| Compound | Symmetry | System | Functional | Remark | Result |
|---|---|---|---|---|---|
| TiF⁻ formation from gaseous TiF(NH3) by electron-induced dipolar dissociation with loss of NH3⁺ | - | - | B2GP-PLYP-D3(BJ)//ωB97X-D3(BJ) | not checked against measurements; a ground state's spin is unsure | thermochemical reaction threshold ΔE(0 K) 10.08 eV |
| HfSiO4 | I41/amd | N on O's site, charge 0, Cs symmetry | PBEsol at r2SCAN's lattice | - | N–Si bond length at the defect 1.707 Å |
| wurtzite GaN with Ca on 8.33% of the cation sites and Hf on 8.33% of the cation sites | - | (0001) film at -2% biaxial strain, one quasi-random Ga40Ca4Hf4N48 cell | r2SCAN+rVV10 | - | mass density 6.394 g cm⁻³; effective polar phonon frequency (⊥ c) 548 1/cm; effective polar phonon frequency along c 496 1/cm |
| a-InGaZnO (In:Ga:Zn = 4:2:3) | - | In atom (bonded to 5 O; 3.86 Å from the defect) at an O vacancy (charge +2; the missing O was bonded to 1 In, 1 Ga and 2 Zn; nearest metals Zn at 2.3 Å, Zn at 2.3 Å, Ga at 2.9 Å, Ga at 3.2 Å and In at 3.7 Å) | DFT (r2SCAN) | such values missed their lab check, which had only other elements; a learned potential made the glass; includes a lasting rearrangement of the glass | ¹¹⁵In NMR quadrupolar coupling parameter C_Q 249 MHz; ηQ 0.39 |
| H-terminated Si(100)-(2×1) with one H per dimer atom | - | reaction Si-H* + SiH3(NSi2H6) → Si-SiH3* + disilazane (ligand exchange on a hydrogen-ended surface), computational cell spanning 1.18 nm^2 | HSE06-D3(BJ)//r2SCAN+rVV10 | its k-points omit Γ, so the gap may be too wide | calculated band gap of the thin slab before the reaction step (surface states included) 2.12 eV; E_HOMO (slab, vs. vacuum, before reaction) -5.50 eV; E_LUMO of the slab vs. vacuum (before the step) -3.38 eV; calculated thin-slab band gap including surface states at the transition state 1.98 eV; calculated thin-slab band gap with surface states for the product surface after any gaseous product has desorbed 2.13 eV; E_HOMO − E_vac of the slab after the reaction step with any gaseous product removed -5.52 eV |
| Rh (rhodium) | Fm-3m | Br interstitial migration, at the energy maximum along the 3D migration pathway, Br 6-fold coordinated by Rh, host Rh pushed off regular sites | DFT (r2SCAN) | rough, from a coarse k-mesh | relaxation volume ΔV_rel 30.0 Å^3 |
| pair of neutral In and Pt atoms in vacuum | - | spin treatment: unrestricted, state: lowest found | scalar-relativistic Hartree-Fock | unlike r2SCAN's | twice the total spin projection (2S_z) at 0.5 Å 3; twice the total spin projection (2S_z) at 1 Å 3; twice the total spin projection (2S_z) at 1.1 Å 3; twice the total spin projection (2S_z) at 1.2 Å 3 |
| Pb2ZrTiO6 (PZT 50/50) | R3m | Ga_Zr center | DD-RSH-CAM | this method missed its lab check | (1+/1-) level relative to the valence band maximum 0.59 eV; (1+/1-) level's depth below the conduction band minimum 3.79 eV |